formula, space group, theory, result, lab value
tetragonal Gd2CoAl4Ge2, "I4/mmm, no. 139", r²SCAN, mass per unit volume 6.24 g/cc; energy relative to competing phases -54 meV per atom; cohesive energy per atom 4.54 eV atom⁻¹; total DOS at the Fermi energy 0.22 per eV per atom, -
monoclinic DyMg4O(BO3)3, "Cm, no. 8", r2SCAN+rVV10, mass per unit volume 4.17 g/cc; energy relative to competing phases 47 meV per atom, -
Ca2BN, C2/m, r²SCAN, mass per unit volume 2.20 g/cc; energy relative to competing phases 15 meV per atom; cohesive energy per atom 4.61 eV atom⁻¹; total DOS at the Fermi energy 0.29 per eV per atom, -
zinc-blende InP, F-43m, r²SCAN, mass per unit volume 4.70 g/cc; energy relative to competing phases -280 meV per atom; cohesive energy per atom 3.27 eV atom⁻¹, "density 4.78 g/cm³ (single crystal, 298 K), cohesive energy 3.48 eV per atom"
hexagonal BaAgP, "P63/mmc, no. 194", r²SCAN, mass per unit volume 5.84 g/cc; energy relative to competing phases -64 meV per atom; cohesive energy per atom 3.65 eV atom⁻¹, -
PrAsTe, Pnma, r2SCAN+rVV10, mass per unit volume 6.88 g/cc; energy relative to competing phases -74 meV per atom, -
Ca2PI, R-3m, r2SCAN+rVV10, mass per unit volume 3.38 g/cc; energy relative to competing phases -67 meV per atom; cohesive energy per atom 4.00 eV atom⁻¹, -
tetragonal Tl2MgSiSe4, "I-42m, no. 121", r2SCAN+rVV10, mass per unit volume 6.15 g/cc; energy relative to competing phases -1 meV per atom; cohesive energy per atom 3.55 eV atom⁻¹, -
ScCrO3, R3c, r²SCAN, mass per unit volume 4.58 g/cc; energy relative to competing phases 39 meV per atom; cohesive energy per atom 6.32 eV atom⁻¹, -
stannite Cu2BeSnSe4, I-42m, r2SCAN+rVV10, mass per unit volume 5.58 g/cc; energy relative to competing phases 31 meV per atom; cohesive energy per atom 3.77 eV atom⁻¹, -
hexagonal Sm2Mn12P7, "P-6, no. 174", r²SCAN, mass per unit volume 6.41 g/cc; energy relative to competing phases -7 meV per atom; total DOS at the Fermi energy 0.51 per eV per atom, -
monoclinic Lu7ScW8O32, "C2, no. 5", r2SCAN+U, mass per unit volume 9.63 g/cc; energy relative to competing phases 15 meV per atom, -